{"compound": "monoclinic ZrO2", "system": "defect pair of Ti substituting for Zr and Ca substituting for Zr, lowest-energy configuration for each charge state", "method": "DD-r2SCAN", "remark": "the pair may not be bound; the supercell may bias an open shell's anisotropy; not checked against measurements", "∂E^f/∂ε_biax, (001) plane, tensile ε > 0, q = -3, E_F = VBM [meV/%]": -197, "dE_f/dε (uniaxial stress ∥ [100], tensile ε > 0, q = -3, E_F = E_VBM) [meV/%]": -164}
{"compound": "low quartz (SiO2)", "system": "defect pair of N substituting for O and B substituting for Si, lowest-energy configuration for each charge state", "method": "r2SCAN meta-GGA", "remark": "the spin is unsure; the supercell may bias an open shell's anisotropy; not checked against measurements", "rate of change of formation energy with (001) in-plane biaxial tensile strain at charge 0 [meV/%]": 24, "dE_f/dε for uniaxial stress ∥ [100] (ε > 0 in tension, q = 0, min. over orientations) [meV/%]": 0, "rate of change of the formation energy with uniaxial-stress tensile strain along [100], q = 0, highest value over orientations [meV/%]": 27}
{"compound": "monoclinic HfO2", "space_group": "P21/c", "system": "defect pair of Ta substituting for Hf and Ba substituting for Hf, lowest-energy configuration for each charge state", "method": "HSE06 hybrid DFT", "remark": "the spin is unsure; the pair may not be bound; the supercell may bias an open shell's anisotropy; not checked against measurements", "∂E^f/∂ε_biax, (001) plane, tensile ε > 0, q = -3, E_F = VBM [meV/%]": -481, "dE_f/dε (uniaxial stress ∥ [100], tensile ε > 0, q = -3, E_F = E_VBM) [meV/%]": -245}
{"compound": "monoclinic Ga2O3", "system": "defect pair of Li substituting for Ga and Fe substituting for Ga, lowest-energy configuration for each charge state", "method": "r2SCAN meta-GGA", "remark": "the supercell may bias an open shell's anisotropy; not checked against measurements", "∂E^f/∂ε_biax, (001) plane, tensile ε > 0, q = -1, E_F = VBM [meV/%]": 15, "dE_f/dε (uniaxial stress ∥ [100], tensile ε > 0, q = -1, E_F = E_VBM) [meV/%]": -11}
{"compound": "periclase (MgO)", "system": "defect pair of Ti substituting for Mg and F substituting for O, lowest-energy configuration for each charge state", "method": "HSE06 hybrid DFT", "remark": "the supercell may bias an open shell's anisotropy; not checked against measurements", "lower bound over defect orientations of the formation energy change per unit tensile biaxial strain in the (001) plane, defect charge 0 [meV/%]": -156, "upper bound over defect orientations of the formation energy change per unit tensile biaxial strain in the (001) plane, defect charge 0 [meV/%]": -98, "dE_f/dε for uniaxial stress ∥ [110] (ε > 0 in tension, q = 0, min. over orientations) [meV/%]": -85, "rate of change of the formation energy with uniaxial-stress tensile strain along [110], q = 0, highest value over orientations [meV/%]": -20}
{"compound": "Si2N2O", "space_group": "Cmc21", "system": "N on O's site next to a vacancy of O, in its lowest form at each charge", "method": "r2SCAN meta-GGA", "remark": "the supercell may bias an open shell's anisotropy; not checked against measurements", "rate of change of formation energy with (001) in-plane biaxial tensile strain at charge 0 [meV/%]": 143, "slope of defect formation energy vs. axial tensile strain, uniaxial stress in the [100] direction, q = 0 [meV/%]": 126}
{"compound": "HfZrO4", "space_group": "Pc", "system": "F on O's site next to Sr on Hf's site, an ordered alloy, in its lowest form at each charge", "method": "r2SCAN meta-GGA", "remark": "unreliable, as a carrier is only weakly bound; not checked against measurements", "∂E^f/∂ε_biax, (001) plane, tensile ε > 0, q = -3, E_F = VBM [meV/%]": -152, "dE_f/dε (uniaxial stress ∥ [100], tensile ε > 0, q = -3, E_F = E_VBM) [meV/%]": -1}
{"compound": "beta-Si3N4", "space_group": "P63/m", "system": "defect pair of Ti substituting for Si and B substituting for Si, lowest-energy configuration for each charge state", "method": "r2SCAN meta-GGA", "remark": "the pair may not be bound; the supercell may bias an open shell's anisotropy; not checked against measurements", "∂E^f/∂ε_biax, (001) plane, tensile ε > 0, q = -2, E_F = VBM [meV/%]": 2, "minimum ∂E_form/∂ε over orientations, uniaxial tension along [100] with lateral relaxation, charge state -2, Fermi level at E_v [meV/%]": -61, "maximum strain derivative of the defect formation energy over orientations, uniaxial tension along [100], charge state -2, Fermi level at the VBM [meV/%]": 44}
{"compound": "rutile SnO2", "space_group": "P42/mnm", "system": "Al on Sn's site next to Ta on Sn's site, in its lowest form at each charge", "method": "DD-r2SCAN", "remark": "the supercell may bias an open shell's anisotropy; not checked against measurements", "∂E^f/∂ε_biax, (001) plane, tensile ε > 0, q = +1, E_F = VBM [meV/%]": 93, "dE_f/dε (uniaxial stress ∥ [100], tensile ε > 0, q = +1, E_F = E_VBM) [meV/%]": 18}
{"compound": "alpha-quartz GeO2", "space_group": "P3121", "system": "N on O's site next to Y on Ge's site, in its lowest form at each charge", "method": "HSE06 hybrid DFT", "remark": "the pair may not be bound; not checked against measurements", "∂E^f/∂ε_biax, (001) plane, tensile ε > 0, q = -2, E_F = VBM [meV/%]": -5, "minimum ∂E_form/∂ε over orientations, uniaxial tension along [100] with lateral relaxation, charge state -2, Fermi level at E_v [meV/%]": -23, "maximum strain derivative of the defect formation energy over orientations, uniaxial tension along [100], charge state -2, Fermi level at the VBM [meV/%]": 38}
{"compound": "hafnon (HfSiO4)", "system": "defect pair of a Si-site vacancy and Ti substituting for Hf, lowest-energy configuration for each charge state", "method": "HSE06 hybrid DFT", "remark": "the supercell may bias an open shell's anisotropy; not checked against measurements", "∂E^f/∂ε_biax, (001) plane, tensile ε > 0, q = -3, E_F = VBM [meV/%]": -61, "minimum ∂E_form/∂ε over orientations, uniaxial tension along [100] with lateral relaxation, charge state -3, Fermi level at E_v [meV/%]": -32, "maximum strain derivative of the defect formation energy over orientations, uniaxial tension along [100], charge state -3, Fermi level at the VBM [meV/%]": -26}
{"compound": "α-Al2O3", "space_group": "R-3c", "system": "C on O's site next to interstitial Cu, in its lowest form at each charge", "method": "DD-r2SCAN", "remark": "the supercell may bias an open shell's anisotropy; not checked against measurements", "rate of change of formation energy with (001) in-plane biaxial tensile strain at charge 0 [meV/%]": -278, "dE_f/dε for uniaxial stress ∥ [100] (ε > 0 in tension, q = 0, min. over orientations) [meV/%]": -119, "rate of change of the formation energy with uniaxial-stress tensile strain along [100], q = 0, highest value over orientations [meV/%]": -74}
{"compound": "cubic Sc2O3", "system": "defect pair of an O-site vacancy and Zr substituting for Sc, lowest-energy configuration for each charge state", "method": "DD-r2SCAN", "remark": "the supercell may bias an open shell's anisotropy; not checked against measurements", "lower bound over defect orientations of the formation energy change per unit tensile biaxial strain in the (001) plane, defect charge 0 [meV/%]": -41, "upper bound over defect orientations of the formation energy change per unit tensile biaxial strain in the (001) plane, defect charge 0 [meV/%]": -3, "dE_f/dε for uniaxial stress ∥ [110] (ε > 0 in tension, q = 0, min. over orientations) [meV/%]": -28, "rate of change of the formation energy with uniaxial-stress tensile strain along [110], q = 0, highest value over orientations [meV/%]": 10}
{"compound": "rhombohedral LaAlO3", "space_group": "R-3c", "system": "F on O's site next to Mg on Al's site, in its lowest form at each charge", "method": "DD-r2SCAN", "remark": "rough, as the host's stress is far from linear; the supercell may bias an open shell's anisotropy; not checked against measurements", "∂E^f/∂ε_biax, (001) plane, tensile ε > 0, q = +1, E_F = VBM [meV/%]": -199, "minimum ∂E_form/∂ε over orientations, uniaxial tension along [100] with lateral relaxation, charge state +1, Fermi level at E_v [meV/%]": -50, "maximum strain derivative of the defect formation energy over orientations, uniaxial tension along [100], charge state +1, Fermi level at the VBM [meV/%]": -43}
{"compound": "bixbyite In2O3", "system": "Ag substituting for In, lowest-energy configuration for each charge state", "method": "r2SCAN meta-GGA", "remark": "the supercell may bias an open shell's anisotropy; not checked against measurements", "minimum dE_f/dε over defect orientations for biaxial tensile strain in the (001) plane, q = +1, E_F at the VBM [meV/%]": -13, "maximum dE_f/dε over defect orientations for biaxial tensile strain in the (001) plane, q = +1, E_F at the VBM [meV/%]": 34, "minimum ∂E_form/∂ε over orientations, uniaxial tension along [110] with lateral relaxation, charge state +1, Fermi level at E_v [meV/%]": -13, "maximum strain derivative of the defect formation energy over orientations, uniaxial tension along [110], charge state +1, Fermi level at the VBM [meV/%]": 36}